First-principles data

GaGeS [#166]
functional: HSE06
computed smallest direct gap: 0.78 eV
computed E$_g$ (with SOC): 0.67 eV
computed minimum direct band gap with spin-orbit coupling: 0.67 eV

Mo$_{12}$PtSi$_3$ [#47]
functional: r²SCAN
(ρλ)_max (worst transport axis): 25.2 ×10⁻¹⁶ Ω m²